Simulation summary

crystal, system, theory, remark, smallest bond length d(Si–F) [angstrom], maximum bond distance r_max(Si–F) [angstrom], interatomic distance of the Si-O bond (adsorbate to substrate) [angstrom], Si–Si(surface) bond distance [angstrom], vertical distance above the highest heavy atom of the adsorbate-free surface [angstrom]
α-cristobalite SiO2(101) surface with 4.9 single silanol groups per nm², "Si atom (in F2Si; bonded to 2 F, and to O and Si of the surface) of reacted SiF2 (turned into F2HOSi (with OH from the slab, on Si)), adsorbed at an areal density of 0.61/nm²", r2SCAN+rVV10, other products may be lower, 1.58, 1.59, 1.62, 2.34, 0.5